With r2SCAN+rVV10, we obtain for Mg2BaLi4 (Cmmm) a K0 of 16 GPa. With DFT-r2SCAN, we obtain for a neutral vacant zinc site (VZn) in ZnNi7Ca2P3 (I-4m2) (under zinc-rich conditions) a formation energy E_f of 2.5 eV. With r2SCAN+rVV10, we obtain for Ga2CuAsTe2 (Cm) a calculated bandgap energy of 0.4 eV. With DFT-r2SCAN, we obtain for the (105) facet of Mn2LaSi2 (I4/mmm) a work function φ of 3.5 eV. Calculations on the (111) surface of La2AgSi3 (Fmmm) with RPBE (remark: on (111), next to La and Si, at a higher saddle than the lowest, with the bond at 1.30 Å) yield an ETS for N2 dissociation in RPBE of 0.93 eV. With r2SCAN+rVV10, we obtain for Au3TaTe4 (P-43m) a net spin moment of 0.0 Bohr magnetons per atom. With r2SCAN+U+rVV10, we obtain for perovskite gadolinium orthochromite (remark: the magnetic order is undecided) a net spin moment of 0.0 Bohr magnetons per atom. Calculations on the (100) facet of molybdenum dinitride (Fd-3m) with DFT-r2SCAN yield a specific surface energy of 0.8 J m-2. Calculations on the (101) facet of ε-dititanium nitride with DFT-r2SCAN yield a work function φ of 3.0 eV. With DFT-r2SCAN, we obtain for the (001) facet of Sc5Si4 (P41212) a specific surface energy of 1.5 J m-2. With a fit to the RPA's screening (on r2SCAN's bands), we obtain for Nb3Sr2RbO10 (P4/mbm) a screening parameter μ of 1.36 Å⁻¹. With DFT-HSE06, we obtain for Ca3SnV12O32 (P1) a D_calc of 3.43 g/cc and a formation energy ΔEcp relative to the most competing phases of 54 meV atom⁻¹. Calculations on the (211) facet of Sc2Fe3Nd3O12 (Ia-3d) with r2SCAN+U (remark: may be polar) yield a specific surface energy of 1.6 J m-2. Calculations on ScCuS2 (Pnma) with DFT-r2SCAN yield a D_calc of 3.94 g/cc, a formation energy ΔEcp relative to the most competing phases of 12 meV atom⁻¹ and a cohesive energy per atom of 4.94 eV per atom. With DFT-HSE06, we obtain for ZrCuAgTe3 (C2/m) a calculated bandgap energy of 0.7 eV. With r2SCAN+rVV10, we obtain for In2O5P (P-1) a shear modulus of 53 GPa and a modulus of elasticity in tension of 137 GPa. Calculations on As on Se's site in AgCuHgSiSe4 (I-4) with the study of a defect (r2SCAN, against HSE06's band edges) yield an E_form (mid-gap Fermi level, growth conditions favoring the defect) of 0.85 eV. With DFT-r2SCAN, we obtain for the (013) facet of Zn6Ag6Nd (Immm) a work function φ of 4.1 eV. Calculations on CuSbSe (C2/m) with r2SCAN+rVV10 yield a cell volume per atom of 25 Å³/atom. Calculations on the (110) surface of B2 NiAl (Pm-3m) with RPBE yield an O adsorption energy (RPBE) of -0.38 eV. With DFT-r2SCAN, we obtain for ZrZnN2 (I-42d) a formation enthalpy of -1.0 eV per atom. With r2SCAN+U, we obtain for V7NiBa24O40 (I-4m2) a D_calc of 5.74 g/cc and a formation energy ΔEcp relative to the most competing phases of 32 meV atom⁻¹. Calculations on Ruddlesden-Popper Sr2ZrO4 (I4/mmm) with r2SCAN+rVV10 yield a formation enthalpy of -3.4 eV per atom. Calculations on the (0001) facet of In2SeS2 (P61) with DFT-r2SCAN (remark: may be polar) yield a specific surface energy of 0.4 J m-2.